Calculated properties

crystal  functional  remark  result
Pm-3m FeNi3(100)/P4/mbm Hf3Si2(100) stack  r2SCAN+rVV10  -  separation work 4.55 J/m2; shortest interatomic distance across the interface 2.27 Å; ΔΦ (film relative to the substrate) 0.575 eV
R-3c Ti2O3(01-12) on I41/a CaMoO4(001)  r2SCAN+rVV10 with HSE06 band edges  this method failed a lab check: a barrier's change between two metals on one substrate  E_c − E_F at the interface 0.462 eV; E_F − E_v at the interface 4.36 eV
I-42d CuAlTe2(110)/Pn-3m Cu2O(110) stack  r2SCAN+rVV10  -  shortest interatomic distance across the interface 1.79 Å
Fm-3m TaC(100)/P6_3/mmc ZrNi3(10-10) stack  r2SCAN+rVV10  -  separation work 3.22 J/m2; shortest interatomic distance across the interface 1.90 Å; ΔΦ (film relative to the substrate) -1.29 eV